Compound  Space group  Case  Functional  Remark  Result
RhCl* -> Rh* + Cl* on RhAl(110) terminated by both Al and Rh  -  -  r²SCAN+rVV10//rev-vdW-DF2  this method puts whole depositions too far uphill  ΔE$_{r}$ (each adsorbed species calculated separately) -0.10 eV
c-Si  -  Sc$_{\mathrm{Si}}$, defects of charge -1 at 1×10²⁰ cm⁻³, 300 K, single-mode relaxation time approximation, no scattering by free electrons or holes  r²SCAN + T-matrix and Boltzmann transport  this method missed its lab check on dopants that give free carriers; its structure depends on the supercell's size  frequency at which the cumulative κ$_{L}$ reaches 50% of its total 1.5 THz; phonon mean free path at 50% cumulative thermal conductivity 990 nm
gas-phase dissociative electron attachment e⁻ + GaMe(hfac) → Ga(hfac)⁻ + CH3  -  hfac: hexafluoroacetylacetonato  ωB97M-V//ωB97X-D3(BJ)  not checked against measurements  thermodynamic threshold energy at 0 K -0.45 eV
α-cristobalite SiO2(101) with 4.9 single silanols per nm²  -  reaction O-Hf(OMe)3* → O-HfH(OMe)2* + H2C=O (β-hydride elimination; following O-H* + Hf(OMe)4 → O-Hf(OMe)3* + MeOH; the grafted Hf is bonded to one O and one OH of the surface), 1.63 nm² cell  r²SCAN+rVV10  -  new Hf-H bond length in the product 1.84 Å
Cp overlayer on the (10$\bar{1}$5) face of ruthenium  -  supercell area of 1.35 nm²  rev-vdW-DF2  a forced packing, past saturation  surface work function at 5.2 adsorbates/nm² 4.13 eV; average QTAIM (Bader) charge per adsorbate at 5.2 nm⁻² -0.45 e
loss of one H atom from adsorbed AlH(CH$_{3}$) to the surface, forming Al(CH$_{3}$)* and H*, on Al-terminated RuAl(100)  -  -  rev-vdW-DF2  this method missed its lab check  E$_{a}$ from the adsorbed reactant 0.91 eV
bare W(110)  -  reaction [C2H5O]* + HfCp(NMe2)3 → NMe2* + [C2H5O]Hf(C5H5)(NMe2)2 (HfCp(NMe2)3 = (cyclopentadienyl)tris(dimethylamido)hafnium) at a full inhibitor layer of ethanol (bound by EtOH → C2H5O* + ½ H2; 6.7 per nm²), 1.48 nm² cell, gas at 10 Pa  transition-state theory on rev-vdW-DF2//r²SCAN+rVV10  not checked against measurements; an inhibitor lifts off the surface, over an unknown barrier; from a constrained structure, not a true saddle; with estimated vibrations  log10 k$_{fwd}$ (k$_{fwd}$ in s⁻¹, adsorbed reactant) at 250 °C -37.4
an isolated pair of neutral Ti and Ba atoms  -  lowest electronic state found, relative to the separate atoms  scalar-relativistic Hartree-Fock  not checked against measurements  interaction energy at a separation of 0.7 Å 650.0 eV; interaction energy at a separation of 0.8 Å 416.4 eV; interaction energy at a separation of 0.9 Å 279.2 eV; interaction energy at a separation of 1 Å 187.5 eV; interaction energy at a separation of 1.1 Å 125.3 eV; interaction energy at a separation of 1.2 Å 85.74 eV
B3 AlAs  -  Cl$_{\mathrm{As}}$  r2SCAN  -  Bader charge of the Cl atom in charge state +2 -0.91 e; Bader charge of the Cl atom in charge state 0 -0.97 e
an adlayer of Cp on Al/Ni-terminated NiAl(110)  -  1.64 nm² cell  optB88-vdW//rev-vdW-DF2  not checked against measurements  average formation energy per adsorbate at a coverage of 5.5 nm⁻², relative to gas-phase CH$_{4}$ and H$_{2}$ 6.32 eV
D011 NiAl$_{3}$  -  -  RPBE + Boltzmann transport  the same calculation in r2SCAN missed its lab check  electrical resistivity due to phonon scattering at 295 K, current along a 15.2 uOhm cm; ρ$_{b}$(295 K), phonon-limited 11.8 uOhm cm; phonon-limited electrical resistivity along c at 295 K 14.9 uOhm cm; direction-averaged phonon-limited resistivity at 295 K 13.8 uOhm cm
wurtzite ZnO  P63mc  vanadium (V, which isn't a vacancy) on Zn's site  r2SCAN  -  nearest-neighbor V-O distance (charge state +3) 1.74 Å; off-center distance of the V dopant, charge state +3 0.02 Å; nearest-neighbor V-O distance (charge state +2) 1.82 Å; off-center distance of the V dopant, charge state +2 0.03 Å; nearest-neighbor V-O distance (charge state +1) 1.92 Å; off-center distance of the V dopant, charge state +1 0.03 Å